Simulation summary

Crystal	Space group	System	Theory	Electron affinity χ [eV]
tetragonal CaCu2GeS4	I-42m	(100)-oriented surface, 5.8 Å thick film	r²SCAN+rVV10	3.66
tetragonal ordered Ge0.2Si0.8	I4_1/amd	(001)-oriented surface, 20.5 Å slab, dangling bonds saturated with H	LAK	3.71
monoclinic LaTiO3 (lanthanum titanium trioxide)	C2/m	(001)-oriented surface, 5.8 Å thick film	DFT-PBEsol	2.53
monoclinic Ba2MgO3	C2/c	(001)-oriented surface, 6.2 Å thick film	hybrid DFT (HSE06)	1.28
BeP2	P21/c	(001) surface, 3.4 Å film	DFT (r2SCAN)	4.59
orthorhombic Ba2MgP2	Cmc2_1	(100)-oriented surface, 8.9 Å thick film	DFT (r2SCAN)	2.29
orthorhombic As4Ga5N	Imm2	(100)-oriented surface, 5.8 Å thick film	DFT (r2SCAN)	4.52
cubic MgS2	Pa-3	(001)-oriented surface, 9.1 Å thick film	DFT-PBEsol	3.30